{"compound": "monoclinic CGe3Sn2", "space_group": "Cm", "method": "PET-OMAD-S (machine-learned potential)", "formation energy [eV/atom]": 0.34}
{"compound": "monoclinic LuNbSe4", "space_group": "P2/c", "method": "HSE06 hybrid DFT", "formation energy [eV/atom]": -1.19}
{"compound": "orthorhombic Ge3O8Sn", "space_group": "Immm", "method": "r2SCAN meta-GGA", "formation energy [eV/atom]": -1.79}
{"compound": "Cs2HgTe", "space_group": "Fm-3m", "method": "DFT-LDA", "formation energy [eV/atom]": -0.78}
{"compound": "Y10BC", "space_group": "C2/m", "method": "SevenNet-l3i5 (machine-learned potential)", "formation energy [eV/atom]": -0.09}
{"compound": "orthorhombic NbSnTi2", "space_group": "Ama2", "method": "OFR2", "remark": "doubtful: it includes the strain energy of another functional's geometry", "formation energy [eV/atom]": -0.28}
{"compound": "trigonal HfNSTi", "space_group": "P-3m1", "method": "GGA-PBEsol", "formation energy [eV/atom]": -1.71}
{"compound": "Zr2CuAl", "space_group": "Pmmm", "method": "GGA-PBEsol", "formation energy [eV/atom]": -0.27}